vdW-DF3-opt2 gives a neutral Ga vacancy in Sc3Rh2PdGa3 in P31m (27-atom cell, from the pure elements) (remark: doubtful: it includes the strain energy of another functional's geometry) a formation energy of 2.05 eV.
hybrid DFT (HSE06) gives a neutral Zn-on-Si antisite (5-fold site) in CaZn4Si3 in P4/mmm (32-atom cell, from the pure elements) (remark: doubtful: it includes the strain energy of another functional's geometry) a formation energy of 0.08 eV.